Calculated properties

According to HSE06 hybrid DFT, neutral antisite Al on the Ag sublattice in rhombohedral Ag$_2$CuAl$_2$ intermetallic (R$\bar{3}$m, rhombohedral) (35-atom supercell, elemental reference states) (remark: doubtful: it includes the strain energy of another functional's geometry) has a formation energy E$_f$ of -0.24 eV.